1. otherwise H-terminated Si₀.₇₅Ge₀.₂₅(001)-(2×1), reaction SiH2Cl2(g) → SiH2Cl* + Cl* (dissociative adsorption) at the two atoms of one dimer (bare Si and bare Si), A = 2.41 nm² per surface cell: transition-state theory on r2SCAN+rVV10 (remark: this method missed its lab check on barriers; one random arrangement of the alloy) log10 of the reaction rate per free site in s⁻¹ from the gas at 1 Torr and 400 °C 3.0, log10 of the reaction rate per free site in s⁻¹ from the gas at 1 Torr and 600 °C 2.7, log10 of the reaction rate per free site in s⁻¹ from the gas at 1 Torr and 800 °C 2.5, log10 of the reaction rate per free site in s⁻¹ from the gas at 1 Torr and 1000 °C 2.4, log k (base 10, s⁻¹) referenced to the adsorbed state, T = 400 °C 11.4, log k (base 10, s⁻¹) referenced to the adsorbed state, T = 600 °C 11.5
2. gaseous SO, name: sulfur monoxide: ωB97M-V//ωB97X-D3(BJ) (remark: the singlet is spin-contaminated, so the true gap is probably about twice this) triplet-to-singlet electronic energy change 0.36 eV
3. 4H-SiC:Ga (P63mc, [Ga] = 1.0×10²¹ cm⁻³, 2.08% of Si sites), dopants: neutral and periodic, site: hexagonal, neighbors: 4 C, lattice: undoped r2SCAN, site symmetry: 3m, SOC: off: LAK on r2SCAN geometries (remark: not checked against measurements; another form is close in energy, and other methods may prefer it) dopant-induced VB edge shift (host-core reference) 0.098 eV, spectral weight PKm(k) of the valence band edge state 90 %, gallium character of the valence band edge 3.1 %, ΔEC on doping (host-core aligned) 0.077 eV, Bloch character retained by the conduction band edge 99 %, Ga character of the CBM 0.7 %
4. 4H-SiC in P63mc, P on Si's site next to interstitial C, 4H polytype, charge 0, spin 1/2, on the hexagonal site of Si, about Cs symmetry, nucleus: P with 4 C at 1.67 to 1.82 Å, part of the defect, 1.67 Å from the atom with the most spin: r2SCAN on HSE06 geometries N↑ − N↓ in the atom's Voronoi cell 0.035 electrons
5. S substituting for Al at the Σ9 (221)[1-10] symmetric tilt grain boundary in CsCl-type NiAl, most stable site, one solute atom per 0.74 nm²: r2SCAN minimum S-Ni distance from the solute 2.24 Å, minimum S-Al distance from the solute 2.43 Å, atoms-in-molecules (AIM) charge of the S solute atom -1.06 e, sulfur solute atomic volume from Voronoi analysis 12.4 Å3
6. La,Si-codoped polar orthorhombic (Pca2_1) HfO₂ with La on 6.25% and Si on 3.12% of the cation sites and compensating vacancies on 1.56% of the O sites, zero stress, single Hf₂₉La₂SiO₆₃ SQS, single domain, axis 1 ∥ long axis, axis 3 ∥ P (fluorite reference): LDA (remark: not checked against measurements; a more distorted form of the stress-free polar phase is lower) piezoelectric stress coefficient e33 -1.27 C/m2, piezoelectric stress coefficient e31 -0.81 C/m2, piezoelectric stress coefficient e32 -1.09 C/m2, piezoelectric stress coefficient e15 0.01 C/m2, piezoelectric stress coefficient e24 0.80 C/m2
7. tetragonal (P42/nmc) ZrO2 with Si on 6.25% of the cation sites, clamped to the polar phase's (001) plane at -1% biaxial strain, in its own lowest orientation, one quasi-random Zr30Si2O64 cell: HSE06 on r2SCAN+rVV10 geometries (remark: the same calculation in r2SCAN+rVV10 missed its lab check; the tetragonal cell is distorted, and is tetragonal only on average) energy relative to the polar o-phase (Pca2_1) film -37.8 meV per formula unit
8. thermal ALD of NiSi2 on Si-terminated NiSi2(111) from NiCp2, then SiH4, then H2, doses: 10 Pa for 2 s then 100 Pa for 10 s then 100 Pa for 10 s, with 5 s purges: a mean-field microkinetic model on rev-vdW-DF2 (worse than guessing on published processes) (remark: this model missed its lab check; growth from the precursor alone may be false; the model has no sink for the precursor's carbon, so any that stays limits growth; self-limited growth; the amount may depend on the film's assumed reach) net growth per cycle of nickel at a deposition temperature of 400 °C 3.7 atoms/nm², net growth per cycle of silicon at a deposition temperature of 400 °C 5.3 atoms/nm²
9. an isolated pair of neutral Sc and Co atoms, lowest electronic state found, the interaction energy over the bare nuclei's repulsion: scalar-relativistic r2SCAN (remark: not checked against measurements) φ(r = 0.2 Å) 0.259, φ(r = 0.25 Å) 0.199, φ(r = 0.3 Å) 0.153, φ(r = 0.35 Å) 0.120, φ(r = 0.4 Å) 0.0960, φ(r = 0.45 Å) 0.0788
10. gas-phase reaction Mn(iPrCp)2 → Mn(iPrCp) + iPrCp: a collision-limit estimate on r2SCAN-D4//PBE0-D3(BJ) (remark: not checked against measurements; the functionals disagree widely; a ground state's spin is unsure) upper limit of log10 k∞ (k∞ in s⁻¹) at 200 °C -9.5, upper limit of log10 k∞ (k∞ in s⁻¹) at 300 °C -3.8, upper limit of log10 k∞ (k∞ in s⁻¹) at 400 °C 0.2
11. the aqueous equilibrium [Ga(NH3)5(H2O)]³⁺ + NH3 ⇌ [Ga(NH3)6]³⁺ + H2O: r2SCAN-D4/SMD//B3LYP-D4 with 12 explicit outer waters (remark: the same calculation in ωB97M-V/SMD missed its lab check; the method's mean absolute error on like measurements is 1.9 log units) log10 of the stability constant at 25 °C 1.9
12. dissociative attachment (e + TiS → Ti⁻ + S, gas phase): PBE0-D3(BJ)//ωB97X-D3(BJ) (remark: not checked against measurements) thermochemical threshold at 0 K 4.52 eV
13. Hf(NCO)⁻(g) → Hf(g) + NCO⁻(g): ωB97M-V//ωB97X-D3(BJ) (remark: not checked against measurements; an atom's spin-orbit lowering may be too small) dissociation energy D_0 2.17 eV
14. amorphous 10:1:1 indium-gallium-zinc oxide, O atom (bonded to 4 In; 2.85 Å from the defect) at an O vacancy (charge 0; the missing O was bonded to 2 In and 1 Ga; nearest metals Ga at 1.8 Å, In at 2.1 Å, In at 2.6 Å, In at 3.1 Å and In at 3.2 Å): LAK on r2SCAN geometries (remark: such values missed their lab check; a learned potential made the glass; it may ionize in a larger cell) C_Q(¹⁷O) 2.22 MHz
15. elementary step CCHCHCHCHC* + * → CCHCHCCHC* + H* on Rh(111): RPBE//rev-vdW-DF2 forward barrier Ea,fwd, referenced to the adsorbed reactant 0.82 eV
16. α-MoSi₂, Be_Mo: PBEsol (remark: not checked against measurements) relaxation volume ΔV_rel -0.8 Å3, formation energy sensitivity to equibiaxial tensile strain in the (001) plane, ∂E_form/∂ε -27 meV/%, slope of defect formation energy vs. axial tensile strain, uniaxial stress in the [100] direction -10 meV/%